DFT results

## CH3CHC adspecies on the Al termination of CuAl2(001) (theta phase)
optB88-vdW//rev-vdW-DF2 results
remark: the same calculation in rev-vdW-DF2 missed its lab check
ΔE_f [CH4(g)/H2(g) reference]: 2.64 eV

## OH-terminated amorphous Al2O3 (7.2 OH nm⁻²), Si3H8 adsorbed, in-plane cell area 1.11 nm², pressure of the gas 10 Pa
transition-state theory on ωB97M-V//r2SCAN+rVV10 results
remark: not checked against measurements; includes a surface proton's move; one patch of a glass that a learned potential made; the slab has a lower form
log10(equilibrium coverage) of the molecularly adsorbed species at 250 °C, as a fraction of sites and with reactions neglected: -5.0